compound & symmetry & case & method & remark & result \\
\hline
chlorine-covered germanium (110) surface & - & reaction GeH4(g) + Cl* → H* + GeH3Cl(g) (exchange with a surface group; the two bonds swap partners) at a surface Ge atom, slab model with a 1.36 nm² lateral cell & r2SCAN+rVV10 & not checked against measurements; includes a rearrangement after desorption; includes the strain of a crowded layer & overall barrier height, largest energy difference between any state and a later, higher one, counting desorption 1.91 eV \\
hexagonal LaPd$_2$Ga$_3$ & #191 & r2SCAN lattice parameters and atomic positions & PBEsol + Boltzmann transport with a constant mean free path & not checked against measurements & transverse orbital magnetoresistance ratio averaged over three axes for field times mean free path of 100 T nm 3.4 %; transverse orbital magnetoresistance ratio averaged over three axes for field times mean free path of 1000 T nm 61 %; longitudinal orbital MR ratio [ρ(B) − ρ(0)]/ρ(0) at Bℓ = 100 T nm, three-axis mean 1.4 %; longitudinal orbital MR ratio [ρ(B) − ρ(0)]/ρ(0) at Bℓ = 1000 T nm, three-axis mean 18 % \\
cubic Al$_3$Sc (scandium trialuminide) & #221 & In atom occupying an Al lattice site & RPBE + defect scattering theory & not checked against measurements & specific residual resistivity (dilute limit) 0.644 μΩ cm per at.% \\
dissociation of adsorbed CH$_3$C(CH$_2$)N into adsorbed CH$_2$C(CH$_2$)N and H on the Ni/Si-terminated NiSi(111) surface & - & - & harmonic transition-state theory on r2SCAN+rVV10//rev-vdW-DF2 & the same calculation in rev-vdW-DF2 missed its lab check on barriers & log10 of the forward rate constant in s⁻¹ at 200 °C 1.8; log10 of the forward rate constant in s⁻¹ at 300 °C 3.6; log10 of the forward rate constant in s⁻¹ at 400 °C 5.0 \\